| crystal | symmetry | theory | remark | formation energy [eV atom⁻¹] | measured |
|---|---|---|---|---|---|
| anatase-type SnO2 | No. 141 | TPSS | doubtful: it includes the strain energy of another functional's geometry | -1.65 | SnO2 (P42/mnm): formation enthalpy = -570 kJ/mol |
| monoclinic MgSnO2 | No. 11 | r2SCAN+D3(BJ) | - | -2.04 | - |
| Ca2AgGe | P4/mmm | SevenNet-l3i5 (machine-learned potential) | - | -0.47 | - |
| tetragonal CaCu2Ge2 | No. 139 | PBEsol | - | -0.41 | - |